HfZr2TiO8 [#21], Vac_O (q = 0) (next to 1 Ti and 2 Zr), 36-atom cell, from the pure elements by SevenNet-0 (machine-learned potential) → defect formation enthalpy ΔH_f 5.41 eV
rock-salt YAs [Fm-3m], neutral Y vacancy, 32-atom cell, Y-rich by PET-OMAD-S (machine-learned potential) → defect formation enthalpy ΔH_f 6.11 eV
Ga4SeS3 [#156], Se_S (q = 0) (site 1 of 3), 32-atom cell, from the pure elements by PET-OMat-S+D3(BJ) (machine-learned potential) → defect formation enthalpy ΔH_f 0.35 eV
MgCd2S2Se [#8], Vac_Se (q = 0), under -2.4% of biaxial strain in the (11-20) plane (on the ordered crystal's own axes), 24-atom cell, from the pure elements by PET-OMat-S (machine-learned potential) → defect formation enthalpy ΔH_f 2.20 eV
Ga5N2As3 [#8], He_i (q = 0), 30-atom cell, from the pure elements by MACE-MPA-0+D3(BJ) (machine-learned potential) → defect formation enthalpy ΔH_f 0.30 eV
TaSe2, Vac_Se (q = 0) in a sheet, 36-atom cell, Se-rich by DFT-PBE (remark: doubtful) → defect formation enthalpy ΔH_f 1.46 eV
ZrNCl [#166], Zr_i (q = 0), 24-atom cell, from the pure elements by PBE+D3(BJ) → defect formation enthalpy ΔH_f 2.40 eV
simple cubic Ge [Pm-3m], neutral Ge vacancy, 32-atom cell, from the pure elements by GFN1-xTB (tight binding) → defect formation enthalpy ΔH_f -0.07 eV; vs expt.: Ge (Fd-3m): vacancy formation energy 2 eV (from quenched-in acceptor attributed to vacancy, quenching)